We ran DFT-r2SCAN on TaYN3 [P2_1/c] and found that its shear modulus μ is 94 GPa and its E is 244 GPa.
When Sn2Pd3Sb [Pnma] is calculated with r²SCAN+rVV10, the shear modulus μ is 31 GPa and the E is 85 GPa.